Calculated properties

Formula  Symmetry  System  Method  Remark  Result  experiment
rock-salt CNb  Fm$\bar{3}$m  -  WC  doubtful  electronic DOS in a window of about ±0.4 eV centered on the Fermi energy 0.368 states/eV per atom  -
Mg$_5$O$_6$Zn  P2/m  point defect V$_\text{Mg}$ (q = 0) (site 2 of 3), relative to the pure elements, supercell of 24 atoms  DFT-PBE  -  defect formation enthalpy ΔH$_f$ 8.05 eV  -
Al2B3N5  C2  (100) surface, 12.5 Å film  DFT-PBEsol  -  surface formation energy 2.46 J m⁻²  -
HfO$_4$Zr  P2$_1$  (001) facet, 5.3 Å thin film  DFT-PBEsol  -  conduction band minimum below the vacuum level 1.00 eV  -
Bi$_2$O$_2$Te  I4/mmm  (101) facet, 3.8 Å thin film  DFT-r2SCAN  -  ionization potential (IP) 4.84 eV  -
Pd3Ag2CuSn2  Pmm2  As substituting for Sn (site 1 of 2), 25% As  DFT-PBEsol  -  electronic DOS in a window of about ±0.4 eV centered on the Fermi energy 0.409 states/eV per atom  -
CGeSi$_2$  P$\bar{4}$m2  (100) facet, 5.2 Å thin film  PBE+D3(BJ)  -  workfunction 4.61 eV  -
BiNaO$_2$  C2/c  (001) facet, 9.6 Å thin film  PET-OMAD-S+D3(BJ) (machine-learned potential)  -  surface formation energy 0.74 J m⁻²  -
C$_2$GaV  P6$_3$mc  -  DFT-PBEsol  -  hole effective mass (harmonic mean over directions) 0.519 m₀; modulus of rigidity (Hill average) 56.13 GPa; E$_{VRH}$ 152.0 GPa; stiffness matrix element C11 274.0 GPa; stiffness matrix element C12 147.2 GPa  -
rock-salt SnSe  Fm-3m  (110) surface, 6.3 Å film  DFT-HSE06  doubtful  workfunction 4.27 eV  SnSe (Pnma): work function 3.9 eV
Ge$_2$N$_4$Si  P1  -  DFT-PBEsol  -  cell parameter a 5.865 Å; cell parameter along the b axis 8.088 Å; lattice parameter c 8.097 Å  -
Ta2NbC3  P-3m1  (10-10) surface, 13.7 Å film  DFT-PBEsol  -  workfunction 4.25 eV  -
W2S3Se  Pmn21  sheet, 1 layer  PBE+D3(BJ)  doubtful  ionization potential (IP) 5.30 eV  -
CdFSbSr  P4/nmm  (100) facet, 6.6 Å thin film  RPBE  -  calculated lowest direct band-gap energy E$_{dir}$ 0.396 eV  -
NbTa$_3$  Fm$\bar{3}$m  point defect Li$_\text{Ta}$ (next to 4 Nb and 4 Ta), on 1 of 24 sublattice sites  optB88-vdW  doubtful: it includes the strain energy of another functional's geometry  energy of substitution 1.36 eV  -
C$_2$NbTa  C2/m  (010) facet, 7.9 Å thin film  DFT-PBEsol  -  electronic DOS in a window of about ±0.2 eV centered on the Fermi energy 0.514 states/eV per atom  -
AlAs$_3$Ga$_3$Sb  Pmm2  point defect Si$_\text{As}$ (site 1 of 3), on 1 of 12 sublattice sites  DFT-PBEsol  -  calculated largest spacing between adjacent energy levels near the Fermi level 0.230 eV; calculated energy gap between occupied and unoccupied states 0.000 eV  -
S$_2$Se$_2$TaW  P3m1  point defect F$_\text{i}$ (q = 0), 24-atom supercell  PBE+D3(BJ)  -  greatest distance moved by any host atom 0.122 Å  -
Zn2SeTe  P3m1  neutral Te vacancy, 36-atom cell, from the pure elements  MACE-MPA-0 (machine-learned potential)  -  defect formation enthalpy ΔH$_f$ 2.95 eV  -
H$_2$LiN  Fddd  -  PET-OMAD-S (machine-learned potential)  -  formation enthalpy -0.57 eV atom⁻¹  H2LiN (I-4): formation enthalpy -179.5 kJ/mol (single crystal, 298 K)
AlSb  -  (110) thin film, thickness ≈ 9 Å, As substituted for the outermost Sb  DFT-r2SCAN  -  ionization potential (IP) 5.23 eV  -
In4TeSe2S  P3m1  -  MACE-MPA-0+D3(BJ) (machine-learned potential)  -  bulk elastic modulus 26 GPa  -
B1 HfN  -  (001) facet, 11.2 Å thin film  PW91  doubtful: it includes the strain energy of another functional's geometry  surface formation energy 1.43 J m⁻²  -
Al$_3$As$_4$In$_2$P  Imm2  (010) facet, 8.2 Å thin film  DFT-PBEsol  -  average nearest-neighbor distance ⟨d$_{NN}$⟩ 2.461 Å; height difference between the highest and lowest nuclei in the film 6.748 Å; smallest interatomic separation 2.382 Å  -